DFT results

- bare TiO2 anatase (101) surface, Si atom (bonded to 2 H and 2 Cl) of intact adsorbed SiH2Cl2, 0.86 nm⁻² coverage: HSE06 ΔSCF on r2SCAN+rVV10 geometries (remark: not checked against measurements; at best metastable, as a reacted form is lower) binding-energy shift ΔE_B of the Si 2p3/2 level from that of Si bound to 2 H and 2 Cl in gaseous SiH2Cl2 -0.42 eV
- amorphous HfO2 with 6.7 OH groups/nm², Si atom (bonded to 4 I, and to 2 O of the surface) of intact adsorbed SiI4, 0.84 nm⁻² coverage: HSE06 ΔSCF on r2SCAN+rVV10 geometries (remark: not checked against measurements; one small patch, and a learned potential made the glass; at best metastable, as a reacted form is lower) E_B(Si 2p3/2) − E_B(Si 2p3/2 of Si bonded to 4 I in gas-phase SiI4) -1.70 eV
- amorphous SiO2 with 4.1 OH groups/nm², Si atom (in C2H7O2Si; bonded to 2 O and C, and to O of the surface) of the adsorbed product of the step O-SiMe(OMe)2* + H2O → O-SiMe(OH)(OMe)* + MeOH (earlier: SiMe(OMe)3 binds at O-H and loses OMe as MeOH), 0.69 nm⁻² coverage: PBEsol ΔSCF on r2SCAN+rVV10 geometries (remark: not checked against measurements; one small patch, and a learned potential made the glass; the surface is metastable, as it has a lower form; the product may have lower forms) core-level Si 2p3/2 binding-energy shift (relative to Si bonded to 3 O and C in gaseous SiMe(OMe)3) 0.46 eV